Simulation summary

| Formula | Space group | Functional | Result |
|---|---|---|---|
| rhombohedral Au3Ba4 | R-3m | PET-OMat-S (machine-learned potential) | Hill-averaged shear modulus GH 8.26 GPa; polycrystalline Young's modulus (Hill) 22.14 GPa; elastic modulus C11 34.56 GPa; elastic modulus C12 17.64 GPa; elastic modulus C13 18.62 GPa; elastic modulus C33 29.30 GPa |
| monoclinic Cd2In3MgSc6 | C2/m | PET-MAD-S 1.6 (machine-learned potential) | Hill-averaged shear modulus GH 32.68 GPa; polycrystalline Young's modulus (Hill) 83.44 GPa; max. Γ phonon freq. (computed cell) 288.3 cm-1; Poisson's ratio from the Hill-averaged bulk and shear moduli 0.277; speed of sound (longitudinal, polycrystalline) 4.433 km/s; speed of sound (shear waves, polycrystal) 2.464 km/s |